DFT results

With DD-PBE0 on HSE06 geometries, we obtain for Hg incorporated on the Ge sublattice in rutile GeO2 (space group P42/mnm, tetragonal) (charge 0, spin 1, about D2h symmetry, nucleus: O with 2 Ge at 1.84 to 1.87 Å and 1 Hg at 2.08 Å, 2.08 Å from the atom with the most spin, mean of 4 alike) a Fermi contact hyperfine coupling a_iso of ¹⁷O of -31.9 MHz, a uniaxial hyperfine constant b of the oxygen-17 nucleus (A∥ = a + 2b) of -20.3 MHz, a ¹⁷O NQCC of 9.44 MHz and a Voronoi spin population of the atom of 0.229 electrons.

With HSE06, we obtain for Li incorporated on the Ga sublattice in monoclinic Ga2O3 (charge -1, spin 1/2, on the Ga site with 4 O at a mean 1.84 Å, about Cs symmetry, nucleus: O with 2 Ga at 2.01 Å and 1 Li at 2.03 Å, with the most spin) a Fermi contact hyperfine coupling a_iso of ¹⁷O of -47.5 MHz, a uniaxial hyperfine constant b of the oxygen-17 nucleus (A∥ = a + 2b) of -134 MHz, a ¹⁷O NQCC of -14.6 MHz, a quadrupole asymmetry parameter of 0.24, a Voronoi spin population of the atom of 0.915 electrons and a site-projected net spin of s character (PAW sphere) of 0.013 electrons.

With PBEsol on HSE06 geometries, we obtain for a defect pair of Nb incorporated on the Hf sublattice and La incorporated on the Hf sublattice in monoclinic HfO2 (charge +2, spin 1, about C1 symmetry, nucleus: O with 3 Hf at 2.13 to 2.29 Å and 1 O at 2.36 Å, with the most spin) a Fermi contact hyperfine coupling a_iso of ¹⁷O of -9.56 MHz, a uniaxial hyperfine constant b of the oxygen-17 nucleus (A∥ = a + 2b) of -36.6 MHz, a ¹⁷O NQCC of -7.71 MHz and a Voronoi spin population of the atom of 0.499 electrons.

Calculations on Ni incorporated on the Al sublattice in corundum (Al2O3) (charge -1, spin 1, about C3 symmetry, nucleus: O with 3 Al at 1.81 to 1.92 Å and 1 Ni at 1.98 Å, 1.98 Å from the atom with the most spin, mean of 6 alike) with PBEsol on HSE06 geometries yield a Fermi contact hyperfine coupling a_iso of ¹⁷O of -21.5 MHz, a uniaxial hyperfine constant b of the oxygen-17 nucleus (A∥ = a + 2b) of -6.54 MHz, a ¹⁷O NQCC of 2.16 MHz and a Voronoi spin population of the atom of 0.067 electrons.

With PBEsol on HSE06 geometries, we obtain for a defect pair of Y incorporated on the Ti sublattice and Al incorporated on the Ti sublattice in anatase TiO2 (charge -1, spin 1/2, about Cs symmetry, nucleus: O with 1 Al at 1.89 Å and 2 Ti at 1.89 to 1.99 Å, 2.64 Å from the atom with the most spin, mean of 2 alike) (remark: this charge is never the stable one) a Fermi contact hyperfine coupling a_iso of ¹⁷O of -7.50 MHz, a uniaxial hyperfine constant b of the oxygen-17 nucleus (A∥ = a + 2b) of -10.2 MHz, a ¹⁷O NQCC of -1.00 MHz and a Voronoi spin population of the atom of 0.064 electrons.

With DD-PBE0 on HSE06 geometries, we obtain for a defect pair of K in an interstitial position and Mg incorporated on the Si sublattice in quartz (SiO2) (space group P3221, trigonal) (charge 0, spin 1/2, about C1 symmetry, nucleus: O with 1 Si at 1.63 Å and 1 Mg at 1.88 Å, with the most spin) (remark: HSE06, which gave the structure, may spread the hole too far) a Fermi contact hyperfine coupling a_iso of ¹⁷O of -65.1 MHz, a uniaxial hyperfine constant b of the oxygen-17 nucleus (A∥ = a + 2b) of -108 MHz, a ¹⁷O NQCC of -11.2 MHz and a Voronoi spin population of the atom of 0.681 electrons.

With HSE06, we obtain for a defect pair of Sc incorporated on the Hf sublattice and Sc incorporated on the Hf sublattice in HfZrO4 (space group Pc, monoclinic) (polar orthorhombic phase, Hf and Zr in alternate (001) planes, charge -1, spin 1/2, about C1 symmetry, nucleus: O with 2 Zr at 2.04 to 2.14 Å and 1 Hf at 2.15 Å, 2.77 Å from the atom with the most spin) (remark: this charge is never the stable one) a Fermi contact hyperfine coupling a_iso of ¹⁷O of -5.37 MHz, a uniaxial hyperfine constant b of the oxygen-17 nucleus (A∥ = a + 2b) of -4.42 MHz, a ¹⁷O NQCC of 2.15 MHz, a quadrupole asymmetry parameter of 0.79, a Voronoi spin population of the atom of 0.023 electrons and a site-projected net spin of s character (PAW sphere) of 0.001 electrons.

With HSE06, we obtain for B on Mg's site next to N on O's site in MgO (space group Fm-3m) (charge +1, spin 1/2, about Cs symmetry, nucleus: O with 5 Mg at 1.99 to 2.06 Å, 2.9 Å from the atom with the most spin, mean of 2 alike) (remark: this charge is never the stable one) a Fermi contact hyperfine coupling a_iso of ¹⁷O of -2.74 MHz, a uniaxial hyperfine constant b of the oxygen-17 nucleus (A∥ = a + 2b) of -3.67 MHz, a ¹⁷O NQCC of 1.03 MHz, a quadrupole asymmetry parameter of 0.14, a Voronoi spin population of the atom of 0.019 electrons and a local p-channel spin population (PAW-sphere projection) of 0.018 electrons.